DFT results

When SiHCl3 adsorbed on Si-terminated tetragonal WSi2(112) precovered with 6.4 Br per nm² (1.24 nm² cell) is calculated with rev-vdW-DF2 (remark: the surface itself rearranges; the layer has a lower arrangement that the search missed), the Bader charge on the adsorbate (net) is -0.01 e, the change in work function due to adsorption is 0.18 eV and the harmonic ν_max of the adsorbate is 2235 cm^-1.
We ran optB86b-vdW on r²SCAN geometries on Sc diffusion by exchange with a vacancy in cubic AlOs (Pm3̄m) (on the Al sublattice, in a pair with one Al vacancy) (remark: not checked against measurements; an upper bound; activation energies built on it missed their lab check) and found that its activation energy for migration in three dimensions is 3.74 eV and its energy of the highest solute–vacancy exchange transition state above the lowest-energy solute–vacancy pair is 3.70 eV.